Compound; Space group; System; Functional; Remark; Result
[Al(H2O)6]³⁺(aq) + C3H6NO2⁻(aq) ⇌ [Al(C3H7NO2)(OH)(H2O)4]²⁺(aq) + H2O; -; ligand, in any protonation state: β-alaninate; PBE0-D3(BJ)/SMD//B3LYP-D4 with 12 explicit outer waters; "the same calculation in ωB97M-V/SMD missed its lab check; the method's mean absolute error on like measurements is 2.2 log units"; binding constant expressed as log10 K at 25 °C 6.5
[Ce(C4H4O6)(H2O)6]+ in water; -; "dodecahedral, doublet, ligand bound by 2 carboxyl O, protonated at alcohol O ×2; ligand, in any protonation state: L-tartrate"; ωB97M-V/SMD//B3LYP-D4 with no outer waters; -; "minimum Wiberg bond order between Ce and a carboxyl O of the ligand 0.40; greatest Wiberg BO of any Ce–O(carboxy) bond 0.44; lowest Ce–O(H2O) WBI 0.29; highest WBI among the Ce–H2O bonds 0.31"
clean Cu(111); -; "tetraisopropoxohafnium adsorbed on a full inhibitor layer of aniline (bound by aniline → C6H6N* + ½ H2; 5.4 per nm²), less one molecule per cell,, supercell area of 1.48 nm²"; r2SCAN+rVV10; not checked against measurements; adsorption energy of the intact molecule, negative when bound -0.87 eV
clean Ru(0001); -; "reaction Ru(EtCp)2 → C14H17Ru* + H* (by C-H scission; Ru(EtCp)2 = bis(ethylcyclopentadienyl)ruthenium) at a full inhibitor layer of butylamine (bound by BuNH2 → C4H10N* + ½ H2; 2.5 per nm²), supercell area of 1.57 nm²"; rev-vdW-DF2//r2SCAN+rVV10; not checked against measurements; adsorbed-product state energy with respect to the isolated reactants -0.37 eV
clean Si(001) 2×1; -; reaction SnH4(g) → SnH3* + H* (dissociative adsorption) at neighbouring atoms of two dimers in one row (bare Si and bare Si), surface supercell of 2.36 nm²; r2SCAN+rVV10; -; "zero-point vibrational energy (ZPVE) correction to the barrier height, measured from the adsorbed state -0.02 eV; zero-point vibrational contribution to the energy of the activated complex, relative to the separated reactants 0.02 eV; zero-point vibrational energy (ZPVE) correction to the adsorption energy of the reactant before it reacts 0.03 eV"
an isolated pair of neutral Cd and Pt atoms; -; lowest electronic state found, relative to the separate atoms; scalar-relativistic CCSD(T); not checked against measurements; "two-body interaction energy at 0.9 Å separation 466.5 eV; two-body interaction energy at 1 Å separation 295.4 eV"
gas-phase reaction SiCl3(CH2CH2CH3) + Si(OSiH3)3 → SiCl2(CH2CH2CH3) + SiCl(OSiH3)3; -; "second reactant: a molecular model of an E′ centre, which is a threefold Si with an unpaired electron; surface modeled: silica"; ωB97M-V//ωB97X-D3(BJ); not checked against measurements; enthalpic barrier at 298 K from infinitely separated reactants along the doublet reaction path 46.1 kJ mol⁻¹
the gas-phase dissociation HfCp2H2⁺ (rearranged) → HfCp2H + H⁺; -; -; ωB97M-V//ωB97X-D3(BJ); not checked against measurements; fragmentation energy at 0 K 9.74 eV
fluorinated bixbyite In2O3(111), with 3.4 bridging F per nm², after adsorbing 0.6 HF per nm²; -; 1.78 nm² cell; r2SCAN+rVV10; -; "mean net atomic charge (Bader) of added H with 1 O neighbours 0.59 e; average H-O distance for added H with 1 bonded O neighbors 0.967 Å"
a-GaZnO (Ga:Zn = 1:1); -; "O atom (bonded to 3 Ga and 1 Zn; to 3 Ga without the defect; 3.33 Å from the defect) at an O vacancy holding one H (charge -1; as H on metal; the missing O was bonded to 3 Ga; nearest metals Ga at 1.8 Å, Ga at 1.9 Å, Ga at 2.3 Å, Zn at 3.1 Å and Zn at 3.2 Å)"; HSE06 on r2SCAN geometries; "such values missed their lab check; a learned potential made the glass; metals trap two of the electrons, and in HSE06 such forms are almost never as stable as charge +1"; ¹⁷O C_Q -2.46 MHz
aqueous equilibrium HCl ⇌ Cl⁻ + H⁺; -; -; PBE0-D3(BJ)/SMD//B3LYP-D4 with 12 explicit outer waters; "the method's mean absolute error on like measurements is 1.6 log units; a species often fell apart among outer waters"; pKa value at 25 °C -7.4
CH3N(CH)CH3 adsorbed on Al/Co-terminated CoAl(110); -; -; r2SCAN+rVV10//rev-vdW-DF2; "the same calculation in rev-vdW-DF2 missed its lab check; some starts fell apart, so it may be short-lived; the slab's lower magnetic state isn't used"; reaction energy to form it from the gases CH4, NH3 and H2 2.77 eV
Ir_4 cluster on monolayer MoS2; -; most stable structure located, not reacted with the substrate; PBEsol; "the same calculation in r2SCAN+rVV10 missed its lab check; rests on an intact structure that is metastable against reacting with the surface"; "E_(N−1) + E1 − EN (adsorbed clusters and isolated adatom) 2.18 eV; ΔE of fission into supported clusters of size 2 and 2 2.40 eV"
3C-SiC:B (F-43m, [B] = 1.5×10²¹ cm⁻³, 3.12% of Si sites); -; periodically doped with neutral impurities, r2SCAN cell parameters from before doping; r2SCAN; the same calculation in HSE06 missed its lab check; relative SOC shift of the hole optical mass in the pristine crystal under equivalent rigid-band hole doping 0.0 %
amorphous Si3N4 with NH2 and NH (rearranged configuration); -; one impact of a neutral 25 eV Ar atom, incident along the normal, on a line that passes 1.32 Å from N 3.1 Å below the top and 1.86 Å from N 2.8 Å below the top, slab at 0 K; r2SCAN molecular dynamics; "not checked against measurements; one trajectory, not a mean; a learned potential made the glass"; "exit energy of the reflected Ar 3.48 eV; final-to-initial energy ratio of scattered Ar 13.9 %; angle of reflection θr of Ar relative to the normal 33 degrees; change in flight direction of the Ar projectile on reflection 147 degrees"
monoclinic (P21/c) ZrO2 with Al on 6.25% of the cation sites and compensating vacancies on 1.56% of the O sites; -; clamped to the polar phase's (001) plane at 0% biaxial strain, in its own lowest orientation, one quasi-random Zr30Al2O63 cell; LDA; not checked against measurements; ΔE vs. polar Pca21 film -23.8 meV per formula unit
RuAl; Pm-3m, cubic; Cu_Ru defect; RPBE + defect scattering theory; not checked against measurements; dρ_0/dc (c → 0) 3.70 μΩ cm per at.%
monoclinic HfO2; P21/c, monoclinic; B_i defect, charge 0, spin 1/2, about C1 symmetry, nucleus: Hf with 7 O at 2.06 to 2.36 Å and 1 B at 2.39 Å, 2.39 Å from the atom with the most spin; PBEsol on HSE06 geometries; this charge is never the stable one; Voronoi spin population of the atom -0.007 electrons
interstitial H in amorphous In-Ga-Zn oxide (In:Ga:Zn = 3:1:2); -; charge 0, with H bonded to Zn at 1.92 Å, In at 1.97 Å, and 2.37 Å from the nearest O; r2SCAN; a learned potential made the glass; net charge on H by Bader partitioning -0.22 e
amorphous 4:2:3 indium-gallium-zinc oxide; -; "H atom (neighbours Zn at 1.62 Å (which has 3 O), In at 2.01 Å (5 O); nearest O at 2.65 and 2.70 Å) at an O vacancy holding one H (charge +1; as H on metal; the missing O was bonded to 3 In and 1 Zn; nearest metals In at 1.9 Å, Zn at 2.0 Å, In at 2.5 Å, In at 3.1 Å and Zn at 3.5 Å)"; HSE06 on r2SCAN geometries; "such values missed their lab check, which had only other elements; a learned potential made the glass"; "²H C_Q 0.077 MHz; η (EFG) 0.13"
low-density a-InGaZnO4 (ρ = 4.75 g/cm³); -; "nearest metal to an H on metal at an O vacancy holding one H (charge -1; with two electrons trapped on metals)"; HSE06 on r2SCAN geometries; "such values missed their lab check; a learned potential made the glass; some sites may ionize in a larger cell; most sites are probably less stable than at charge +1"; "mean absolute ⁶⁷Zn quadrupolar coupling constant C_Q over 4 sites where that atom is Zn 35.2 MHz; smallest absolute ⁶⁷Zn quadrupole coupling constant C_Q among 4 sites occupied by Zn 22.2 MHz; highest absolute value of C_Q(⁶⁷Zn) across 4 Zn-occupied sites 52.3 MHz; variability (1 SD) in the magnitude of the ⁶⁷Zn QCC (C_Q) across 4 Zn-occupied sites 13.0 MHz"
dissociation of adsorbed CH3 into adsorbed CH2 and adsorbed H on the Ru/Si-terminated (110) surface of CsCl-type RuSi; -; -; harmonic transition-state theory on r2SCAN+rVV10//rev-vdW-DF2; the same calculation in rev-vdW-DF2 missed its lab check on barriers; "log10(kf/s⁻¹) at 200 °C 6.4; log10(kf/s⁻¹) at 300 °C 7.3; log10(kf/s⁻¹) at 400 °C 8.0; log10 of the site-normalized backward rate constant in s⁻¹ at unit coverages, 300 °C 10.0"
bare W(110); -; reaction RuO4 → RuO3* + O* (dissociative adsorption), 1.13 nm² cell; r2SCAN+rVV10; "this method missed its lab check on barriers; a higher saddle may lie on the way; a lower path may exist; a structure isn't fully relaxed; other bonds change too; the path was followed in a higher electronic state; the saddle covers only a later part of the step"; "reaction barrier referenced to the starting point of the path 3.88 eV; ETS relative to separated reactants -8.66 eV; reverse barrier 0.99 eV"
ruthenium interstitial in amorphous La2O3; -; q = +2, mean over supercells; PBEsol on r2SCAN geometries; "not checked against measurements; a learned potential made the glass; a lower path may be missing; a saddle is unconfirmed; may be too low, as a lower state was found; an electronic state is unsure"; ΔE‡ for 10 Å migration from the lowest-energy site 5.02 eV
the reaction N(CH3)2* + NH3* → HN(CH3)2* + NH2* on Mo(111); -; -; harmonic transition-state theory on rev-vdW-DF2; this method missed its lab check on barriers; "log10(kf/s⁻¹) at 200 °C, per site at unit coverages 5.9; log10(kf/s⁻¹) at 300 °C, per site at unit coverages 7.0; log10(kf/s⁻¹) at 400 °C, per site at unit coverages 7.8; log10 of the site-normalized backward rate constant in s⁻¹ at unit coverages, 300 °C 7.1"
Ti-substituted Zn0.67Mg0.33O in the rocksalt structure (cation-site occupancy: 2.08% Ti, 2.08% compensating vacancies); -; zero stress, one Zn30Mg16TiO48 special quasirandom structure (SQS); PBEsol; the same calculation in r2SCAN+rVV10 missed its lab check; E − Ewz 38.1 meV per formula unit
surface reaction Ni(CO)2_ads → Ni(CO)_ads + CO_ads at the Ni/Si-terminated (111) surface of NiSi; -; -; harmonic transition-state theory on optB88-vdW//rev-vdW-DF2; "the same calculation in rev-vdW-DF2 missed its lab check on barriers; no saddle was found on the path"; "log10(kf/s⁻¹) at 200 °C 10.8; log10(kf/s⁻¹) at 300 °C 11.1; log10(kf/s⁻¹) at 400 °C 11.4; log10 of the site-normalized backward rate constant in s⁻¹ at unit coverages, 300 °C 8.4"
fluorinated w-ZnO(0001) slab (bridging F: 5.6 nm⁻²) with 7.4 HF nm⁻² adsorbed; -; cell area 1.08 nm²; r2SCAN+rVV10; "a rebuilt layer, which a real surface needn't reach; the polar slab has an unscreened field"; "mean QTAIM (Bader) atomic charge in the starting surface, surface Zn subsequently bonded to 1 added F 1.32 e; mean QTAIM (Bader) atomic charge of surface Zn in the modified surface, 1 added F attached 1.35 e; average length of intact back bonds to F and O before modification, for surface Zn that bonds to 1 added F 2.028 Å; average length of intact back bonds to F and O after modification, for surface Zn bonded to 1 added F 2.012 Å"
interstitial Se inside the layer in free-standing monolayer WSe2 (2H) under 4% biaxial tension; -; -; HSE06; "the same atoms are lower as another defect; may be a broken-symmetry spin state; such sites, shapes and spins missed their lab check"; "overall spin moment when the charge is 0 0.0 Bohr magnetons; overall spin moment when the charge is -1 1 Bohr magnetons"
gas-phase dissociation SnCl2(PMe3) → SnCl(PMe3) + Cl; -; -; ωB97M-V//ωB97X-D3(BJ); not checked against measurements; bond dissociation energy (BDE) at 0 K 4.04 eV
reaction Ta(N(CH3)2)(NH2)* → Ta(HN(CH3)2)(NH)* on N-terminated ε-TaN(10-11); -; -; rev-vdW-DF2; this method puts whole depositions too far uphill; surface reaction energy ΔE, each adsorbate in its own cell 0.30 eV
H3O⁺-assisted cleavage of the Si–N bond of Si(NHSiH3)2(NH2)-NH2 (a Si3N4 model cluster) by HF in water; -; explicit solvation by 3 extra waters, 1 molar etchant in preassociated form, associative channel; ωB97M-V/SMD//B3LYP-D4; this method missed its lab check; "electronic energy of the reactant complex relative to the isolated reactants -101.4 kJ mol⁻¹; ΔEel(separated reactants → TS1, Si–F formation + 2 H transfers) -86.7 kJ mol⁻¹; electronic energy of formation of the first intermediate (adduct) from the isolated reactants -144.0 kJ mol⁻¹; ΔE(TS2, 2 H transfers) relative to separated reactants -138.6 kJ mol⁻¹; ΔEel(separated reactants → adduct IM2) -192.1 kJ mol⁻¹; electronic energy ΔE of the product complex referenced to the free reactants -237.0 kJ mol⁻¹"